First-principles data

AgIn8GaAl6O24 (Amm2, orthorhombic) was studied in r2SCANh, where its calculated VBM–CBM gap equals 1.69 eV. Within DFT (r2SCAN), thortveitite-type In2Si2O7 is found to have a theoretical density of 5.01 g/cm3, a ΔE vs. competing phases of -22 meV/atom and a cohesive energy per atom of 5.60 eV per atom. When it is measured, the density is 5112 kg/m³. MgHg2S3 (Imm2, orthorhombic) was studied in the study of doping limits (r2SCAN+rVV10, against HSE06's band edges), where its n-type doping limit below the conduction band minimum equals -0.34 eV and its E_pin(p-type) − E_VBM equals 0.31 eV. Within DFT (r2SCAN), Na6Ca4(O2)(SO4)6 (P1, triclinic) is found to have a self-trapping energy for holes of 1.71 eV and a position of the hole polaron level relative to the valence band edge of 3.38 eV. Sc5NSe5 (C2/m, monoclinic) was studied in DFT (PBEsol), where its theoretical density equals 4.89 g/cm3, its ΔE vs. competing phases equals 155 meV/atom and its D(EF) equals 0.46 per eV per atom. Within DFT (r2SCAN), YZn2 (Fd-3m, cubic) is found to have a theoretical density of 6.47 g/cm3, a cohesive energy per atom of 2.74 eV per atom and a D(EF) of 0.518 per eV per atom. Within r2SCAN+rVV10, RhPdAuIn2 (001) (Amm2, orthorhombic) is found to have a surface energy γ of 1.20 J/m². Within DFT (r2SCAN), V5B6 (131) (Cmmm, orthorhombic) is found to have a surface energy γ of 3.22 J/m². K2Ca7 (P-3m1, trigonal) was studied in r2SCAN+rVV10, where its theoretical density equals 1.41 g/cm3, its ΔE vs. competing phases equals 45 meV/atom, its cohesive energy per atom equals 1.88 eV per atom and its D(EF) equals 1.10 per eV per atom. Within r2SCAN+rVV10, PtSnO4 (Pnma, orthorhombic) is found to have a calculated VBM–CBM gap of 1.83 eV. Ac2MgHfTe6 (101) (P2_1/c, monoclinic) was studied in r2SCAN+rVV10, where its surface energy γ equals 0.55 J/m². ScTiAl4 (F-43m, cubic) was studied in DFT (r2SCAN), where its mean atomic volume equals 17.0 Å3/atom.